Simulation summary

According to r2SCAN+rVV10, P-31c Ti3O(10-10) on I4/mcm Mo5Ge3(100) has a work of separation of 3.44 J/m², a shortest distance across of 2.53 Å and a contact potential of -0.88 eV. At the r2SCAN+rVV10 level, a film of ScAl$_3$(100) [Pm$\bar{3}$m] on InGaSb$_2$(001) [P$\bar{4}$m2] [zincblende (100)] (remark: this method failed a lab check: work of separation) shows a work of separation of 1.27 J/m².